At the ωB97X-D3(BJ) level, gaseous CoMe(CO)4⁻ (doublet, rearranged, anion of: tetracarbonyl(methyl)cobalt) shows a Hirshfeld partial charge on cobalt of -0.10 e and a Hirshfeld Nα − Nβ for the Co atom of 0.68.

At the ωB97X-D3(BJ) level, gaseous Co(PF3)3⁺ (triplet, cation of: tris(trifluorophosphine)cobalt) shows a Hirshfeld partial charge on cobalt of 0.17 e, a Hirshfeld charge on each trifluorophosphine ligand of 0.28 e, a Hirshfeld Nα − Nβ for the Co atom of 1.88 and a Hirshfeld spin population on each trifluorophosphine ligand of 0.04.

According to ωB97X-D3(BJ), gaseous Co(C2H4)⁺ (triplet, cation of: (ethylene)cobalt) has a Hirshfeld partial charge on cobalt of 0.69 e, a sum of Hirshfeld atomic charges over the ethylene ligand of 0.31 e, a Hirshfeld Nα − Nβ for the Co atom of 2.01 and a Hirshfeld spin population on the ethylene ligand of -0.01.

According to ωB97X-D3(BJ), gaseous CoEt(CO)3 (name: tricarbonyl(ethyl)cobalt) has a Hirshfeld partial charge on cobalt of -0.03 e, a Hirshfeld charge of the ethyl ligand of 0.04 e, a lowest Hirshfeld charge on any carbonyl ligand of -0.01 e and a maximum Hirshfeld ligand charge q_max(CO) of 0.02 e.